Computed values

Q: What does r2SCAN shifted to the HSE06 gap+SOC give for BiO₈ScV₂ [P3̄m1]?
A: The direct absorption edge (α = 1 μm⁻¹) is 3.74 eV, the calculated excess of the optical onset over the energy gap is 0.25 eV, the direct absorption edge (α = 10 μm⁻¹) is 3.89 eV, the absorption coefficient at 589 nm from direct transitions is 0.00 per μm and the η_max of an ideal 0.5 μm thick solar cell (direct transitions only) is 0.4 %.

Q: What does r2SCAN+rVV10 shifted to the HSE06 gap give for BrFHg₂ [Cm]?
A: The direct absorption edge (α = 1 μm⁻¹) is 3.15 eV, the calculated excess of the optical onset over the energy gap is 0.57 eV, the direct absorption edge (α = 10 μm⁻¹) is 3.15 eV, the absorption coefficient at 589 nm from direct transitions is 0.00 per μm and the η_max of an ideal 0.5 μm thick solar cell (direct transitions only) is 2.5 %.

Task: estimate the r2SCAN+U shifted to the HSE06 gap result for MgMnO₁₂P₃Ti [Cc].
Answer: direct absorption edge (α = 1 μm⁻¹) 2.87 eV, calculated excess of the optical onset over the energy gap 0.07 eV, direct absorption edge (α = 10 μm⁻¹) 3.25 eV, absorption coefficient at 589 nm from direct transitions 0.00 per μm and η_max of an ideal 0.5 μm thick solar cell (direct transitions only) 5.7 %

Task: estimate the r2SCAN shifted to the HSE06 gap result for Cu₂Rb₂S₄Ti [P4₂/mcm].
Answer: direct absorption edge (α = 1 μm⁻¹) 3.07 eV, calculated excess of the optical onset over the energy gap 0.44 eV, direct absorption edge (α = 10 μm⁻¹) 3.30 eV, absorption coefficient at 589 nm from direct transitions 0.00 per μm and η_max of an ideal 0.5 μm thick solar cell (direct transitions only) 3.2 %

Task: estimate the r2SCAN shifted to the HSE06 gap result for sodium triniobate [Pmmn].
Answer: direct absorption edge (α = 1 μm⁻¹) 4.57 eV, calculated excess of the optical onset over the energy gap 0.43 eV, direct absorption edge (α = 10 μm⁻¹) 4.82 eV, absorption coefficient at 589 nm from direct transitions 0.00 per μm and η_max of an ideal 0.5 μm thick solar cell (direct transitions only) 0.0 %

Q: What does r2SCAN+rVV10 shifted to the HSE06 gap give for C2S2Cl4 [P21/c]?
A: The direct absorption edge (α = 1 μm⁻¹) is 4.30 eV, the calculated excess of the optical onset over the energy gap is 0.04 eV, the direct absorption edge (α = 10 μm⁻¹) is 4.47 eV, the absorption coefficient at 589 nm from direct transitions is 0.00 per μm and the η_max of an ideal 0.5 μm thick solar cell (direct transitions only) is 0.0 %.

Task: estimate the r2SCAN shifted to the HSE06 gap result for calcium metatantalate [C2/m].
Answer: direct absorption edge (α = 1 μm⁻¹) 6.24 eV, calculated excess of the optical onset over the energy gap 0.37 eV, direct absorption edge (α = 10 μm⁻¹) 6.59 eV, absorption coefficient at 589 nm from direct transitions 0.00 per μm and η_max of an ideal 0.5 μm thick solar cell (direct transitions only) 0.0 %

Q: What does r2SCAN+rVV10 shifted to the HSE06 gap give for C₁₂H₁₀CuN₆O₃ [P1̄]?
A: The direct absorption edge (α = 1 μm⁻¹) is 3.33 eV, the calculated excess of the optical onset over the energy gap is 0.40 eV, the direct absorption edge (α = 10 μm⁻¹) is 3.63 eV, the absorption coefficient at 589 nm from direct transitions is 0.00 per μm and the η_max of an ideal 0.5 μm thick solar cell (direct transitions only) is 2.8 %.

Q: What does r2SCAN+rVV10 shifted to the HSE06 gap give for C₆H₆CuN₅ [Pmmn]?
A: The direct absorption edge (α = 1 μm⁻¹) is 5.04 eV, the calculated excess of the optical onset over the energy gap is 0.22 eV, the direct absorption edge (α = 10 μm⁻¹) is 5.15 eV, the absorption coefficient at 589 nm from direct transitions is 0.00 per μm and the η_max of an ideal 0.5 μm thick solar cell (direct transitions only) is 0.0 %.

Q: What does r2SCAN+U shifted to the HSE06 gap give for Cu₃Mn₂F₁₂·12H₂O [P1̄]?
A: The direct absorption edge (α = 1 μm⁻¹) is 3.93 eV, the calculated excess of the optical onset over the energy gap is 0.23 eV, the direct absorption edge (α = 10 μm⁻¹) is 3.98 eV, the absorption coefficient at 589 nm from direct transitions is 0.00 per μm and the η_max of an ideal 0.5 μm thick solar cell (direct transitions only) is 0.1 %.

Task: estimate the r2SCAN+U shifted to the HSE06 gap result for BaCo2Si2O7 [C2/c].
Answer: direct absorption edge (α = 1 μm⁻¹) 4.90 eV, calculated excess of the optical onset over the energy gap 0.29 eV, direct absorption edge (α = 10 μm⁻¹) 5.95 eV, absorption coefficient at 589 nm from direct transitions 0.00 per μm and η_max of an ideal 0.5 μm thick solar cell (direct transitions only) 0.0 %

Task: estimate the r2SCAN shifted to the HSE06 gap result for Ba3CaNb2O9 [P-3m1].
Answer: direct absorption edge (α = 1 μm⁻¹) 4.61 eV, calculated excess of the optical onset over the energy gap 0.31 eV, direct absorption edge (α = 10 μm⁻¹) 4.91 eV, absorption coefficient at 589 nm from direct transitions 0.00 per μm and η_max of an ideal 0.5 μm thick solar cell (direct transitions only) 0.0 %

Q: What does r2SCAN shifted to the HSE06 gap give for AlN₃SiSr [P2₁]?
A: The direct absorption edge (α = 1 μm⁻¹) is 5.19 eV, the calculated excess of the optical onset over the energy gap is 0.58 eV, the direct absorption edge (α = 10 μm⁻¹) is 5.40 eV, the absorption coefficient at 589 nm from direct transitions is 0.00 per μm and the η_max of an ideal 0.5 μm thick solar cell (direct transitions only) is 0.0 %.

Task: estimate the r2SCAN+rVV10 shifted to the HSE06 gap result for F₂H₄N₂Si [C2/m].
Answer: direct absorption edge (α = 1 μm⁻¹) 7.86 eV, calculated excess of the optical onset over the energy gap 0.36 eV, direct absorption edge (α = 10 μm⁻¹) 9.28 eV, absorption coefficient at 589 nm from direct transitions 0.00 per μm and η_max of an ideal 0.5 μm thick solar cell (direct transitions only) 0.0 %

Q: What does r2SCAN+U shifted to the HSE06 gap give for MnFe₂(PO₄)₂·2H₂O [P1̄]?
A: The direct absorption edge (α = 1 μm⁻¹) is 4.74 eV, the calculated excess of the optical onset over the energy gap is 0.70 eV, the direct absorption edge (α = 10 μm⁻¹) is 6.46 eV, the absorption coefficient at 589 nm from direct transitions is 0.00 per μm and the η_max of an ideal 0.5 μm thick solar cell (direct transitions only) is 0.0 %.

Task: estimate the r2SCAN+rVV10 shifted to the HSE06 gap result for C10H13NOS [P-1].
Answer: direct absorption edge (α = 1 μm⁻¹) 4.02 eV, calculated excess of the optical onset over the energy gap 0.08 eV, direct absorption edge (α = 10 μm⁻¹) 4.02 eV, absorption coefficient at 589 nm from direct transitions 0.00 per μm and η_max of an ideal 0.5 μm thick solar cell (direct transitions only) 0.0 %

Task: estimate the r2SCAN+rVV10 shifted to the HSE06 gap result for C₃₄H₃₅N₃O₂ [P1].
Answer: direct absorption edge (α = 1 μm⁻¹) 3.97 eV, calculated excess of the optical onset over the energy gap 0.00 eV, direct absorption edge (α = 10 μm⁻¹) 3.98 eV, absorption coefficient at 589 nm from direct transitions 0.00 per μm and η_max of an ideal 0.5 μm thick solar cell (direct transitions only) 0.0 %

Q: What does r2SCAN+rVV10 shifted to the HSE06 gap give for C4H5N [Pnma]?
A: The direct absorption edge (α = 1 μm⁻¹) is 5.45 eV, the calculated excess of the optical onset over the energy gap is 0.26 eV, the direct absorption edge (α = 10 μm⁻¹) is 5.63 eV, the absorption coefficient at 589 nm from direct transitions is 0.00 per μm and the η_max of an ideal 0.5 μm thick solar cell (direct transitions only) is 0.0 %.

Task: estimate the r2SCAN shifted to the HSE06 gap result for Zn2GeF8 [C2/m].
Answer: direct absorption edge (α = 1 μm⁻¹) 7.31 eV, calculated excess of the optical onset over the energy gap 0.93 eV, direct absorption edge (α = 10 μm⁻¹) 8.08 eV, absorption coefficient at 589 nm from direct transitions 0.00 per μm and η_max of an ideal 0.5 μm thick solar cell (direct transitions only) 0.0 %

Q: What does r2SCAN shifted to the HSE06 gap give for O₆Si₂Sn [C2/c]?
A: The direct absorption edge (α = 1 μm⁻¹) is 5.52 eV, the calculated excess of the optical onset over the energy gap is 0.27 eV, the direct absorption edge (α = 10 μm⁻¹) is 6.68 eV, the absorption coefficient at 589 nm from direct transitions is 0.00 per μm and the η_max of an ideal 0.5 μm thick solar cell (direct transitions only) is 0.0 %.

Q: What does r2SCAN shifted to the HSE06 gap give for KNa₄O₅Sb [C2/m]?
A: The direct absorption edge (α = 1 μm⁻¹) is 3.51 eV, the calculated excess of the optical onset over the energy gap is 0.55 eV, the direct absorption edge (α = 10 μm⁻¹) is 4.16 eV, the absorption coefficient at 589 nm from direct transitions is 0.00 per μm and the η_max of an ideal 0.5 μm thick solar cell (direct transitions only) is 1.2 %.

Task: estimate the r2SCAN shifted to the HSE06 gap result for AcNb₂O₇Rb [P4/mmm].
Answer: direct absorption edge (α = 1 μm⁻¹) 4.36 eV, calculated excess of the optical onset over the energy gap 1.26 eV, direct absorption edge (α = 10 μm⁻¹) 5.13 eV, absorption coefficient at 589 nm from direct transitions 0.00 per μm and η_max of an ideal 0.5 μm thick solar cell (direct transitions only) 0.4 %

Q: What does r2SCAN shifted to the HSE06 gap give for AgGaGe₂O₆ [C2/c]?
A: The direct absorption edge (α = 1 μm⁻¹) is 3.85 eV, the calculated excess of the optical onset over the energy gap is 1.10 eV, the direct absorption edge (α = 10 μm⁻¹) is 5.42 eV, the absorption coefficient at 589 nm from direct transitions is 0.00 per μm and the η_max of an ideal 0.5 μm thick solar cell (direct transitions only) is 1.5 %.

Q: What does r2SCAN shifted to the HSE06 gap give for AlBa₂EuO₅ [P2₁]?
A: The direct absorption edge (α = 1 μm⁻¹) is 3.58 eV, the calculated excess of the optical onset over the energy gap is 0.01 eV, the direct absorption edge (α = 10 μm⁻¹) is 3.60 eV, the absorption coefficient at 589 nm from direct transitions is 0.00 per μm and the η_max of an ideal 0.5 μm thick solar cell (direct transitions only) is 0.9 %.